Computed values

tetragonal P42/nmc ZrO<sub>2</sub> with Gd substituting 6.25% of the cation sites and charge-compensating vacancies on 1.56% of the O sites (-1% biaxial strain relative to the polar phase's (001) plane, lowest-energy orientation for this phase, one Zr<sub>30</sub>Gd<sub>2</sub>O<sub>63</sub> SQS cell) was studied in r2SCAN+rVV10, where its mean Bader charge of Gd equals 2.22 e, its mean Bader charge of Zr equals 2.69 e and its mean Bader charge of O equals -1.35 e.

Gd-substituted m-phase Hf<sub>0.5</sub>Zr<sub>0.5</sub>O<sub>2</sub> (P21/c) with a Gd cation fraction of 12.5% and a compensating O-vacancy fraction of 3.12% (-2% biaxial strain relative to the polar phase's (001) plane, lowest-energy orientation for this phase, one Hf<sub>14</sub>Zr<sub>14</sub>Gd<sub>4</sub>O<sub>62</sub> SQS cell) was studied in r2SCAN+rVV10, where its mean Bader charge of Gd equals 2.19 e, its mean Bader charge of Hf equals 2.70 e, its mean Bader charge of Zr equals 2.67 e and its mean Bader charge of O equals -1.35 e.